Computed values

According to r²SCAN, Nd3Co11B4 [P6/mmm] has a mean Bader charge on neodymium atoms of 1.42 e, a mean Bader charge on cobalt atoms of -0.20 e and a mean Bader charge on boron atoms of -0.52 e. At the r²SCAN level, Ba<sub>3</sub>NaO<sub>20</sub>Si<sub>6</sub>Y<sub>3</sub> [Ama2, no. 40] shows a mean Bader charge on sodium atoms of 0.90 e, a mean Bader charge on barium atoms of 1.66 e, a mean Bader charge on yttrium atoms of 2.30 e, a mean Bader charge on silicon atoms of 3.31 e and a mean Bader charge on oxygen atoms of -1.63 e. At the r²SCAN level, AsNiTi<sub>2</sub> [P2<sub>1</sub>/m, no. 11] shows a mean Bader charge on titanium atoms of 1.37 e, a mean Bader charge on nickel atoms of -1.28 e and a mean Bader charge on arsenic atoms of -1.47 e. According to r²SCAN, Pt<sub>2</sub>SrZn<sub>2</sub>Zr [P-3m1, no. 164] has a mean Bader charge on strontium atoms of 1.42 e, a mean Bader charge on zirconium atoms of 1.74 e, a mean Bader charge on platinum atoms of -1.59 e and a mean Bader charge on zinc atoms of 0.01 e. At the r2SCAN+rVV10 level, Ag<sub>2</sub>SnTe<sub>4</sub>Tl<sub>2</sub> [Fmm2, no. 42] shows a mean Bader charge on thallium atoms of 0.49 e, a mean Bader charge on silver atoms of 0.13 e, a mean Bader charge on tin atoms of 0.79 e and a mean Bader charge on tellurium atoms of -0.51 e. At the r²SCAN level, CuNi<sub>5</sub>Ti<sub>2</sub> [I4/mmm, no. 139] shows a mean Bader charge on titanium atoms of 1.46 e, a mean Bader charge on nickel atoms of -0.51 e and a mean Bader charge on copper atoms of -0.34 e. According to r²SCAN, AuCaInLa [F-43m, no. 216] has a mean Bader charge on calcium atoms of 1.37 e, a mean Bader charge on lanthanum atoms of 1.38 e, a mean Bader charge on gold atoms of -1.53 e and a mean Bader charge on indium atoms of -1.22 e. According to r2SCAN+rVV10, FrLaSe<sub>3</sub>Zn [Cmcm, no. 63] has a mean Bader charge on francium atoms of 0.82 e, a mean Bader charge on lanthanum atoms of 1.85 e, a mean Bader charge on zinc atoms of 0.72 e and a mean Bader charge on selenium atoms of -1.13 e. At the r²SCAN level, Nb2MoB6 [P6/mmm] shows a mean Bader charge on niobium atoms of 1.44 e, a mean Bader charge on molybdenum atoms of 0.96 e and a mean Bader charge on boron atoms of -0.64 e. At the r²SCAN level, AgAl<sub>4</sub>Ba<sub>2</sub>Ge<sub>3</sub> [P-4m2, no. 115] shows a mean Bader charge on barium atoms of 1.20 e, a mean Bader charge on silver atoms of -1.29 e, a mean Bader charge on aluminum atoms of 1.11 e and a mean Bader charge on germanium atoms of -1.85 e. According to r²SCAN, BrEu<sub>2</sub>O<sub>2</sub> [C2/m, no. 12] has a mean Bader charge on europium atoms of 1.80 e, a mean Bader charge on oxygen atoms of -1.39 e and a mean Bader charge on bromine atoms of -0.82 e. At the r²SCAN level, Ga<sub>3</sub>Sr<sub>2</sub>Zn [Fmmm, no. 69] shows a mean Bader charge on strontium atoms of 1.38 e, a mean Bader charge on zinc atoms of -0.52 e and a mean Bader charge on gallium atoms of -0.75 e. At the r²SCAN level, GaLuPt [Pnma, no. 62] shows a mean Bader charge on lutetium atoms of 1.72 e, a mean Bader charge on platinum atoms of -1.84 e and a mean Bader charge on gallium atoms of 0.12 e. At the r²SCAN level, AgNScZr<sub>2</sub> [P4/mmm, no. 123] shows a mean Bader charge on scandium atoms of 1.50 e, a mean Bader charge on zirconium atoms of 1.39 e, a mean Bader charge on silver atoms of -2.17 e and a mean Bader charge on nitrogen atoms of -2.10 e. At the r²SCAN level, Mg<sub>3</sub>Ni<sub>8</sub>Zr [P3m1, no. 156] shows a mean Bader charge on magnesium atoms of 1.58 e, a mean Bader charge on zirconium atoms of 1.48 e and a mean Bader charge on nickel atoms of -0.78 e. According to r2SCAN+rVV10, C3H2F3N [P212121] has a mean Bader charge on carbon atoms of 1.09 e, a mean Bader charge on hydrogen atoms of 0.15 e, a mean Bader charge on nitrogen atoms of -1.55 e and a mean Bader charge on fluorine atoms of -0.68 e. At the r²SCAN level, C<sub>3</sub>Ge<sub>3</sub>Sc<sub>2</sub>Zr<sub>4</sub> [C2/c, no. 15] shows a mean Bader charge on scandium atoms of 1.62 e, a mean Bader charge on zirconium atoms of 1.72 e, a mean Bader charge on germanium atoms of -1.18 e and a mean Bader charge on carbon atoms of -2.19 e. According to r²SCAN, CoRh<sub>2</sub>Zr<sub>3</sub> [Cmmm, no. 65] has a mean Bader charge on zirconium atoms of 1.49 e, a mean Bader charge on cobalt atoms of -1.12 e and a mean Bader charge on rhodium atoms of -1.68 e. According to r²SCAN, Ca<sub>2</sub>MgMoO<sub>6</sub> [C2/m, no. 12] has a mean Bader charge on calcium atoms of 1.62 e, a mean Bader charge on magnesium atoms of 1.76 e, a mean Bader charge on molybdenum atoms of 2.88 e and a mean Bader charge on oxygen atoms of -1.31 e. According to r²SCAN, N<sub>3</sub>ScW [R3c, no. 161] has a mean Bader charge on scandium atoms of 2.00 e, a mean Bader charge on tungsten atoms of 2.62 e and a mean Bader charge on nitrogen atoms of -1.54 e. At the r²SCAN level, Au<sub>2</sub>In<sub>4</sub>Nd [Pnma, no. 62] shows a mean Bader charge on neodymium atoms of 1.45 e, a mean Bader charge on gold atoms of -1.25 e and a mean Bader charge on indium atoms of 0.26 e. According to r²SCAN, Co<sub>4</sub>Fe<sub>5</sub>Ge [C2/m, no. 12] has a mean Bader charge on iron atoms of 0.22 e, a mean Bader charge on cobalt atoms of -0.22 e and a mean Bader charge on germanium atoms of -0.24 e. At the r²SCAN level, La2PdPt [R-3m] shows a mean Bader charge on lanthanum atoms of 1.50 e, a mean Bader charge on palladium atoms of -1.38 e and a mean Bader charge on platinum atoms of -1.62 e. According to r²SCAN, As<sub>4</sub>La<sub>2</sub>Rh<sub>3</sub>V [P-4m2, no. 115] has a mean Bader charge on lanthanum atoms of 1.58 e, a mean Bader charge on vanadium atoms of 0.93 e, a mean Bader charge on rhodium atoms of -0.60 e and a mean Bader charge on arsenic atoms of -0.58 e.